Simulation summary

free-standing ZrO2 slab (parent phase: polar orthorhombic Pca21, orientation: (011), cation layers: 8), polar axis c, with 1 H2O taken up on each face per 38 Å² cell by one-shot HSE06 on r2SCAN+rVV10 orbitals and geometries (remark: not checked against measurements; the bare film is only metastable; it may have no barrier to the lower form; sensitive to the arrangement of H; only metastable) => IP − IP_bare (each from the bulk valence band edge and averaged over both faces) 0.70 eV